We ran PBE on LiTi2B6 [P6/mmm] and found that its net magnetic moment is 0.0 μB/atom.
We ran rev-vdW-DF2 on TlBiTe2 [R-3m] and found that its net magnetic moment is 0.0 μB/atom.
When Na2LiAs [Cmcm] is calculated with PBE, the net magnetic moment is 0.0 μB/atom.
When CoBr2 [I-42d] is calculated with r2SCAN+U+rVV10, the net magnetic moment is 0.0 μB/atom.